Simulation summary

rutile HfO2 (space group P42/mnm) was studied in LDA, where its D<sub>calc</sub> equals 9.634 g cm⁻³, its average nearest-neighbor distance ⟨d<sub>NN</sub>⟩ equals 2.060 Å, its a-axis length equals 4.777 Å, its lattice parameter c equals 3.180 Å and its mean distance d<sub>avg</sub> of the 6 nearest atoms from the Hf site equals 2.063 Å. As measured, HfO2 (phase not stated) has a density of 10.108 g/cm³ (X-ray diffraction).
Tl<sub>2</sub>CdSe<sub>2</sub>O<sub>6</sub> (space group R-3m) was studied in revTPSS, where its volume equals 17 Å^3/atom.
Within r²SCAN, CaLaTi<sub>2</sub>O<sub>6</sub> (space group Fm-3m) (at 1.5 GPa) is found to have a mean density of states in a window of roughly ±0.2 eV centred on E<sub>F</sub> of 0.253 states/eV per atom.
Within r²SCAN, La<sub>2</sub>TaNbO<sub>8</sub> (space group C2) (same cell size and shape as Y<sub>2</sub>TaNbO<sub>8</sub>) is found to have a computed band gap of 4.3 eV.
L10-ordered iron platinum ((001) in-plane biaxial strain of +0.5%) was studied in SevenNet-0 (machine-learned potential), where its energy relative to the unstrained structure equals 0.503 meV atom⁻¹ and its mean in-plane stress (negative in compression) equals 1.125 GPa.
tin nitride (space group I-43d) was studied in PET-OMat-S (machine-learned potential), where its ΔE<sub>f</sub> equals 0.3 eV per atom.
delta-Pd<sub>2</sub>Al<sub>3</sub> was studied in r²SCAN, where its mean density of states in a window of roughly ±0.2 eV centred on E<sub>F</sub> equals 0.214 states/eV per atom and its T<sub>m</sub> equals 1410 K. Measurements on Pd2Al3 (P-3m1) find a melting point of 940 °C (incongruent).
Within PBEsol, Co<sub>2</sub>InGe (space group Fm-3m) is found to have a volume of 13 Å^3/atom.
BaTeSe (space group Fmmm) was studied in vdW-DF, where its volume equals 39 Å^3/atom.
SrCaSn (space group Pnma) was studied in HSE06@PBE, where its computed band gap equals 0.6 eV.
Within PET-OMat-S (machine-learned potential), Hf<sub>5</sub>NbCN<sub>5</sub> (space group P3m1) is found to have a compression modulus of 255 GPa.
Mg<sub>4</sub>As<sub>2</sub>S (space group P3m1) (P3m1 ordered phase, 50% dissimilar pairs) was studied in r²SCAN, where its computed band gap equals 0.0 eV.